Task: estimate the HSE06 hybrid DFT result for the (110) surface of ScInMnSe3 [Cmcm] (11.1 Å film) (remark: not the ground state; doubtful: it includes the strain energy of another functional's geometry).
Answer: surface energy 0.4 J/m²

Task: estimate the HISS result for monoclinic Na2ZnPH(100) [P2_1/m, No. 11] (thickness t = 17.9 Å).
Answer: calculated band gap 1.8 eV

Q: What does EAM (force field) give for monoclinic Co6Pd2Ni [C2/m, No. 12]?
A: The bulk modulus is 171 GPa.

Task: estimate the r2SCAN meta-GGA result for TiNbCo2Al10 [I4/mmm].
Answer: calculated band gap 0.0 eV

Q: What does DFT-LDA give for a sheet of RuS [P4/nmm] (1 layer)?
A: The work function is 5.0 eV.

Q: What does r2SCAN meta-GGA give for a neutral tin self-interstitial in tetragonal CaY2SnN [P4/mmm, No. 123] (30-atom supercell)?
A: The largest shift of a host atom is 1.274 Å.

In the lab, undoped ZnTe (F-43m) shows a band gap of 2.26 eV (298 K).
Q: What does DFT (PBEsol) give for titanium replacing zinc in cubic ZnTe [F-43m, No. 216] (1-in-16 replacement) (remark: doubtful)?
A: The calculated widest gap near the Fermi level is 1.064 eV.

Q: What does DFT-LDA give for rhombohedral RbCrSe2 [R3m, No. 160]?
A: The volume is 23 Å³ per atom.

Task: estimate the DFT (PBEsol) result for a neutral Pd-on-Cu antisite (site 3 of 7) in Pd3Cu13 [Amm2] (32-atom cell).
Answer: density of states within about 0.4 eV of the Fermi level 0.333 states/eV per atom

Q: What does MACE-MPA-0 (machine-learned potential) give for RbSn2Cl5 [I4/mcm]?
A: The elastic constant C44 is 5.60 GPa and the Poisson's ratio (Hill average) is 0.238.

Task: estimate the HSE06 hybrid DFT result for monoclinic ScHf2Zr3N6(010) [C2/m, No. 12] (thickness t = 9.6 Å).
Answer: calculated band gap 0.0 eV

Task: estimate the rev-vdW-DF2 result for a neutral tellurium-on-selenium antisite defect (site 2 of 5) in trigonal Hf4SSe5Te2 [P3m1, No. 156] (36-site supercell, all Δμ = 0 relative to the elemental phases).
Answer: defect formation energy 0.9 eV

Q: What does HSE12s give for orthorhombic Pb2SnS3 [Immm, No. 71]?
A: The calculated smallest direct gap is 0.294 eV.

Q: What does DFT (PBEsol) give for cubic VMnFeAl [F-43m, No. 216]?
A: The energy of formation is -0.4 eV per atom.

Q: What does r2SCAN meta-GGA give for germanium replacing arsenic in trigonal BaHfAs2O8 [P-3, No. 147] (1-in-6 replacement)?
A: The lattice constant a is 5.329 Å, the lattice constant c is 7.563 Å, the mean distance from the doped site to its 4 nearest neighbours is 1.748 Å and the change in volume per atom is 0.329 %.

Q: What does PET-OMat-S+D3(BJ) (machine-learned potential) give for monoclinic Ga3Al2P2As3 [C2, No. 5]?
A: The shear modulus (Hill average) is 43.15 GPa, the Young's modulus (Hill average) is 108.7 GPa, the Poisson's ratio (Hill average) is 0.259 and the Vickers hardness (empirical estimate) is 6.516 GPa.

Task: estimate the r2SCAN meta-GGA result for manganese replacing iron in CsCl-type FeSi (1-in-16 replacement) (remark: doubtful: the average over energy may be far from the value at the Fermi level itself, and can even change the other way).
Answer: density of states within about 0.4 eV of the Fermi level 0.140 states/eV per atom

Task: estimate the r2SCAN meta-GGA result for Ga2Te5 [I4/m].
Answer: energy of formation -0.3 eV per atom

Task: estimate the PBEsol+DMFT result for tetragonal Sc3MnRu2 [P4/mmm, No. 123].
Answer: largest lasting moment of a d shell in the paramagnet 3.203 μB and largest instantaneous moment of a d shell 3.403 μB

Q: What does r2SCAN meta-GGA give for orthorhombic LaIrGe2(001) [Cmcm, No. 63] (thickness t = 6.6 Å)?
A: The density of states within about 0.2 eV of the Fermi level is 0.445 states/eV per atom.

Task: estimate the r2SCAN meta-GGA result for tin replacing titanium (site 2 of 3) in monoclinic Li2Ti6O13 [C2/m, No. 12] (1-in-12 replacement).
Answer: lattice constant a 15.42 Å, lattice constant b 3.759 Å, lattice constant c 9.213 Å, mean distance from the doped site to its 6 nearest neighbours 2.064 Å and change in volume per atom 1.292 %

Q: What does r2SCAN0 give for hexagonal CaAuP [P6_3/mmc, No. 194]?
A: The calculated widest gap near the Fermi level is 0.435 eV and the calculated gap between filled and empty levels is 0.435 eV.

Q: What does HSE06 hybrid DFT give for orthorhombic MgPd2(001) [Pnma, No. 62] (thickness t = 4.1 Å) (remark: doubtful)?
A: The work function is 4.0 eV.

Q: What does BLYP give for the (100) surface of MoCo2Pt [I-4m2] (5.5 Å film)?
A: The density of states within about 0.2 eV of the Fermi level is 1.626 states/eV per atom, the spin polarisation near the Fermi level is -40.65 % and the largest spin moment on one atom is 1.603 μB.

Q: What does SevenNet-l3i5 (machine-learned potential) give for TaVGe [P-62m]?
A: The bulk modulus is 166 GPa.

Q: What does DFT-LDA give for silicon replacing boron in tetragonal Al2BP2As [I-4m2, No. 119] (1-in-5 replacement)?
A: The calculated widest gap near the Fermi level is 0.509 eV and the calculated gap between filled and empty levels is 0.000 eV.

Q: What does r2SCAN+SOC give for magnesium replacing zinc (6-fold site) in hexagonal ScZn2 [P6_3/mmc, No. 194] (1-in-24 replacement) (remark: doubtful: it includes the strain energy of another functional's geometry)?
A: The substitution energy is 0.7 eV.

Q: What does TASK give for rhombohedral In6Sn7 [R-3m, No. 166]?
A: The density of states within about 0.4 eV of the Fermi level is 0.431 states/eV per atom.

Task: estimate the TASK result for Heusler ScCu2Ga(110) (thickness t = 10.8 Å).
Answer: work function 3.6 eV

Task: estimate the vdW-DF3-opt2 result for monoclinic Si3C2Ge(010) [Cm, No. 8] (thickness t = 9.3 Å) (remark: doubtful: it includes the strain energy of another functional's geometry).
Answer: surface energy 1.4 J/m²

Q: What does DFT (PBEsol) give for orthorhombic NbW2 [Cmmm, No. 65]?
A: The density of states within about 0.2 eV of the Fermi level is 0.437 states/eV per atom.

Task: estimate the HSE06 hybrid DFT result for tetragonal RbKCdO2(110) [I4mm, No. 107] (thickness t = 11.3 Å).
Answer: electron affinity 1.8 eV